First-principles data

rutile TiO2 (P42/mnm), neutral Ti vacancy, 24-atom cell by PBEsol -> mean radial displacement of the defect's first coordination shell (positive outward) 0.163 angstrom, largest displacement of a host atom 0.450 angstrom
barium stannate (BaSnO3) (Cmmm), neutral missing O atom (site 1 of 2), 30-atom supercell at -1.2% (110) epitaxial strain by PBE -> mean radial displacement of the defect's first coordination shell (positive outward) -0.098 angstrom, largest displacement of a host atom 0.149 angstrom